With DFT-r2SCAN, we obtain for the recoil ejection of SiF from the surface of Si0.5Ge0.5(100)-(2×1), with one H on each dimer atom, then modified (H replaced by F: 3.3 per nm²) (1.22 nm² cell, 0 K, initial velocity along the outward normal given to the whole SiF unit, which is anchored by 3 Si-Ge bonds and whose Si sits 1.52 Å below the top atom) a mean length of its Si-Ge bonds to the surface (before the kick) of 2.41 Å, a Si-F bond length within the group (before the kick) of 1.62 Å and a summed Bader atomic charges of the moiety before the momentum kick of 0.25 e.